crystal  symmetry  system  functional  mean transverse strain [%]
W4Mo3  I4/mmm  +2% uniaxial deformation along [110]  r2SCAN meta-GGA  -0.552